Within r2SCAN, orthorhombic NbPtAu (Cmcm, orthorhombic) is found to have a reflectance at 450 nm of 51 %, a reflectance at 550 nm of 51 %, a reflectance at 633 nm of 57 % and a reflectance at 650 nm of 58 %.

Within r2SCAN+rVV10, BaAu2BiSb (P21/m) is found to have a reflectance at 450 nm of 49 %, a reflectance at 550 nm of 47 %, a reflectance at 633 nm of 51 % and a reflectance at 650 nm of 52 %.